Simulation summary

charge-compensated Eu-doped HfO2, space group Pbcn (No. 60), 6.25% cation-site doping, 1.56% of O sites vacant (stress-free, Hf30Eu2O63 SQS supercell, one configuration) was studied in r2SCAN+rVV10, where its mean Bader charge on Eu atoms equals 2.22 e, its mean Bader charge on Hf atoms equals 2.73 e and its mean Bader charge on O atoms equals -1.37 e.